First-principles data

When MnSrCs₂I₄Br₂ (I4/mmm) is calculated with MACE-MPA-0 (machine-learned potential) (remark: doubtful: the cell and its end members may not have kept one structure), the energy of mixing from Cs2SrMnBr6 and Cs2SrMnI6 in the Fm-3m structure is -2.352 meV/atom.